the gas-phase reaction Ni(EtCp)2 + H2O → Ni(EtCp)(OH) + EtCpH
functional: transition-state theory on r²SCAN-D4//PBE0-D3(BJ)
remark: not checked against measurements; the saddle lies below the separated products; the barrier from the reactants' complex may be much higher
log10(k′/s⁻¹), with k′ the pseudo-first-order rate constant at 100 Pa co-reactant and 200 °C: -6.9
log10(k′/s⁻¹), with k′ the pseudo-first-order rate constant at 100 Pa co-reactant and 300 °C: -5.3
log10(k′/s⁻¹), with k′ the pseudo-first-order rate constant at 100 Pa co-reactant and 400 °C: -4.2

the gas-phase reaction IrCl(PF3)2 + NH3 → Ir(NH2)(PF3)2 + HCl
functional: transition-state theory on ωB97M-V//PBE0-D3(BJ)
remark: not checked against measurements; the saddle lies below the separated products; the barrier from the reactants' complex may be much higher
log10(k′/s⁻¹), with k′ the pseudo-first-order rate constant at 100 Pa co-reactant and 200 °C: -3.6
log10(k′/s⁻¹), with k′ the pseudo-first-order rate constant at 100 Pa co-reactant and 300 °C: -2.5
log10(k′/s⁻¹), with k′ the pseudo-first-order rate constant at 100 Pa co-reactant and 400 °C: -1.7

the gas-phase reaction MoOBr4 + NH3 → MoOBr3(NH2) + HBr
functional: transition-state theory on ωB97M-V
remark: not checked against measurements; the program warned about an electronic state; the barrier from the reactants' complex may be much higher
log10(k′/s⁻¹), with k′ the pseudo-first-order rate constant at 100 Pa co-reactant and 200 °C: -3.4
log10(k′/s⁻¹), with k′ the pseudo-first-order rate constant at 100 Pa co-reactant and 300 °C: -2.4
log10(k′/s⁻¹), with k′ the pseudo-first-order rate constant at 100 Pa co-reactant and 400 °C: -1.7

gas-phase reaction MoCpEt(CO)3 + H2 → MoCpH(CO)3 + C2H6
functional: transition-state theory on ωB97M(2)//PBE0-D3(BJ)
remark: not checked against measurements; oxidative addition wasn't searched
log10(k′/s⁻¹), with k′ the pseudo-first-order rate constant at 100 Pa co-reactant and 200 °C: -17.6
log10(k′/s⁻¹), with k′ the pseudo-first-order rate constant at 100 Pa co-reactant and 300 °C: -13.8
log10(k′/s⁻¹), with k′ the pseudo-first-order rate constant at 100 Pa co-reactant and 400 °C: -11.0

gas-phase reaction TaEt5 + NH3 → TaEt4(NH2) + C2H6
functional: transition-state theory on r²SCAN-D4//PBE0-D3(BJ)
remark: not checked against measurements; the barrier from the reactants' complex may be much higher
log10(k′/s⁻¹), with k′ the pseudo-first-order rate constant at 100 Pa co-reactant and 200 °C: -1.2
log10(k′/s⁻¹), with k′ the pseudo-first-order rate constant at 100 Pa co-reactant and 300 °C: -0.6
log10(k′/s⁻¹), with k′ the pseudo-first-order rate constant at 100 Pa co-reactant and 400 °C: -0.1

the gas-phase reaction La(iPrCp)3 + HF → La(iPrCp)2F + iPrCpH
functional: transition-state theory on r²SCAN-D4//PBE0-D3(BJ)
remark: not checked against measurements; the saddle lies below the separated products; the reactants first form a complex; the barrier from the reactants' complex may be much higher
log10(k′/s⁻¹), with k′ the pseudo-first-order rate constant at 100 Pa co-reactant and 300 °C: 6.2
log10(k′/s⁻¹), with k′ the pseudo-first-order rate constant at 100 Pa co-reactant and 400 °C: 5.7

gas-phase reaction Mo(NMe2)4 + HF → MoF(NMe2)3 + HNMe2
functional: transition-state theory on r²SCAN-D4//ωB97M-V
remark: not checked against measurements; the saddle lies below the separated products; the reactants first form a complex; a lower saddle may have been missed; the barrier from the reactants' complex may be much higher
log10(k′/s⁻¹), with k′ the pseudo-first-order rate constant at 100 Pa co-reactant and 400 °C: 6.6

the gas-phase reaction SnMe(NMe2)3 + H2O → Sn(NMe2)3(OH) + CH4
functional: transition-state theory on ωB97M-V//PBE0-D3(BJ)
remark: not checked against measurements; the barrier from the reactants' complex may be much higher
log10(k′/s⁻¹), with k′ the pseudo-first-order rate constant at 100 Pa co-reactant and 200 °C: -12.8
log10(k′/s⁻¹), with k′ the pseudo-first-order rate constant at 100 Pa co-reactant and 300 °C: -10.1
log10(k′/s⁻¹), with k′ the pseudo-first-order rate constant at 100 Pa co-reactant and 400 °C: -8.2

the gas-phase reaction SiH3(NsBu2) + NH3 → SiH2(NH2)(NsBu2) + H2
functional: transition-state theory on ωB97M-V//PBE0-D3(BJ)
remark: not checked against measurements; the barrier from the reactants' complex may be much higher
log10(k′/s⁻¹), with k′ the pseudo-first-order rate constant at 100 Pa co-reactant and 200 °C: -15.4
log10(k′/s⁻¹), with k′ the pseudo-first-order rate constant at 100 Pa co-reactant and 300 °C: -12.4
log10(k′/s⁻¹), with k′ the pseudo-first-order rate constant at 100 Pa co-reactant and 400 °C: -10.3

gas-phase reaction Ge(OtBu)4 + H2O → Ge(OH)(OtBu)3 + tBuOH
functional: transition-state theory on ωB97M(2)//PBE0-D3(BJ)
remark: not checked against measurements; the barrier from the reactants' complex may be much higher
log10(k′/s⁻¹), with k′ the pseudo-first-order rate constant at 100 Pa co-reactant and 200 °C: -7.7
log10(k′/s⁻¹), with k′ the pseudo-first-order rate constant at 100 Pa co-reactant and 300 °C: -6.0
log10(k′/s⁻¹), with k′ the pseudo-first-order rate constant at 100 Pa co-reactant and 400 °C: -4.7

gas-phase reaction Cu(dmap)2 + NH3 → Cu(NH2)(dmap) + Hdmap, dmap: 1-dimethylamino-2-propoxo
functional: transition-state theory on ωB97M(2)//PBE0-D3(BJ)
remark: not checked against measurements; the saddle lies below the separated products; the barrier from the reactants' complex may be much higher
log10(k′/s⁻¹), with k′ the pseudo-first-order rate constant at 100 Pa co-reactant and 200 °C: -3.8
log10(k′/s⁻¹), with k′ the pseudo-first-order rate constant at 100 Pa co-reactant and 300 °C: -2.8
log10(k′/s⁻¹), with k′ the pseudo-first-order rate constant at 100 Pa co-reactant and 400 °C: -2.1

gas-phase reaction Ga(OMe)3 + NH3 → Ga(NH2)(OMe)2 + MeOH
functional: transition-state theory on CCSD(T)//PBE0-D3(BJ)
remark: not checked against measurements; the saddle lies below the separated products; the reactants first form a complex; the barrier from the reactants' complex may be much higher
log10(k′/s⁻¹), with k′ the pseudo-first-order rate constant at 100 Pa co-reactant and 200 °C: 4.6
log10(k′/s⁻¹), with k′ the pseudo-first-order rate constant at 100 Pa co-reactant and 300 °C: 4.2
log10(k′/s⁻¹), with k′ the pseudo-first-order rate constant at 100 Pa co-reactant and 400 °C: 4.0

the gas-phase reaction Co(acac)(CO)2 + H2 → CoH(CO)2 + Hacac, acac: acetylacetonato
functional: transition-state theory on r²SCAN-D4//PBE0-D3(BJ)
remark: not checked against measurements; the saddle lies below the separated products; a ground state's spin is unsure; oxidative addition wasn't searched
log10(k′/s⁻¹), with k′ the pseudo-first-order rate constant at 100 Pa co-reactant and 200 °C: -9.1
log10(k′/s⁻¹), with k′ the pseudo-first-order rate constant at 100 Pa co-reactant and 300 °C: -5.6
log10(k′/s⁻¹), with k′ the pseudo-first-order rate constant at 100 Pa co-reactant and 400 °C: -3.2

gas-phase reaction Rh(allyl)(cod) + NH3 → Rh(NH2)(cod) + propene, cod: 1,5-cyclooctadiene
functional: transition-state theory on ωB97M(2)//PBE0-D3(BJ)
remark: not checked against measurements; the saddle lies below the separated products; the barrier from the reactants' complex may be much higher
log10(k′/s⁻¹), with k′ the pseudo-first-order rate constant at 100 Pa co-reactant and 200 °C: -7.3
log10(k′/s⁻¹), with k′ the pseudo-first-order rate constant at 100 Pa co-reactant and 300 °C: -5.6
log10(k′/s⁻¹), with k′ the pseudo-first-order rate constant at 100 Pa co-reactant and 400 °C: -4.5

gas-phase reaction SiMe3(NC4H8) + HF → SiMe2F(NC4H8) + CH4, NC4H8: pyrrolidino
functional: transition-state theory on CCSD(T)//PBE0-D3(BJ)
remark: not checked against measurements; the barrier from the reactants' complex may be much higher
log10(k′/s⁻¹), with k′ the pseudo-first-order rate constant at 100 Pa co-reactant and 200 °C: -13.5
log10(k′/s⁻¹), with k′ the pseudo-first-order rate constant at 100 Pa co-reactant and 300 °C: -10.8
log10(k′/s⁻¹), with k′ the pseudo-first-order rate constant at 100 Pa co-reactant and 400 °C: -8.9

gas-phase reaction Rh(thd)(C2H4)2 + H2 → RhH(C2H4)2 + Hthd, thd: 2,2,6,6-tetramethyl-3,5-heptanedionato
functional: transition-state theory on r²SCAN-D4//PBE0-D3(BJ)
remark: not checked against measurements; the saddle lies below the separated products; oxidative addition wasn't searched
log10(k′/s⁻¹), with k′ the pseudo-first-order rate constant at 100 Pa co-reactant and 200 °C: -7.8
log10(k′/s⁻¹), with k′ the pseudo-first-order rate constant at 100 Pa co-reactant and 300 °C: -5.6
log10(k′/s⁻¹), with k′ the pseudo-first-order rate constant at 100 Pa co-reactant and 400 °C: -4.1